Simulation summary

Task: estimate the DFT-r2SCAN result for the (0 0 1) facet of Sn2Pd5 [Pnma].
Answer: surface energy σ 1.1 J/m2

Task: estimate the DFT-r2SCAN result for NbWB [Cmcm].
Answer: magnetic moment per atom 0.0 μB/atom

Task: estimate the r2SCAN+rVV10 result for ZrCu2K2Te4 [Fmm2].
Answer: bulk modulus 31 GPa

Task: estimate the r2SCAN+D4 result for the (11-20) facet of ordered GeTe0.875Se0.125 [R3m].
Answer: surface energy σ 0.4 J/m2

Q: What does DD-r2SCANH with spin-orbit coupling give for SrO2 [Immm]?
A: The difference between the lowest direct and fundamental band gaps (E_dir − E_g) in DD-r2SCANH is 0.14 eV.

Task: estimate the DFT-r2SCAN result for Sr2BN2I [P2_1/m].
Answer: ΔH_f -1.5 eV per atom

Q: What does DFT-r2SCAN give for Hf3InN2 [P6_3/mmc]?
A: The average volume per atom is 15 Å³/atom.

Task: estimate the r2SCAN+rVV10 result for Ca2SiS4 [Pnma].
Answer: calculated VBM–CBM gap 3.5 eV

When Fe2MnO4 (Fd-3m) is measured, the ordered moment is 4.6 μB (spinel, for Mn, 4.2 K, tetrahedral A site, neutron diffraction) and the saturation magnetisation is 0.503 T (jacobsite).
Q: What does r2SCAN+U+rVV10 give for spinel Fe2MnO4?
A: The maximum local moment m_max is 3.98 μB, the net magnetization is 0.76 T and the ferromagnetic stabilization energy relative to the lowest competing magnetic order is -177 meV per magnetic atom.

Q: What does DFT-r2SCAN give for Ti8C3N [P6_3mc]?
A: The average volume per atom is 13 Å³/atom.

Q: What does r2SCANh give for Ag16Ga15AsTe8S24 [P1]?
A: The calculated VBM–CBM gap is 1.9 eV.

Task: estimate the DFT-HSE06 result for Sr2LaSbO6 [P21/c].
Answer: calculated smallest valence-to-conduction band separation at the same k-point 5.72 eV